Computed values

HSE06 gives a Vac_Fe× center in Y3Fe2Ge7 in P2/m (periodic cell with 24 atoms) a density of states within about 0.4 eV of the Fermi level of 0.415 states/eV per atom.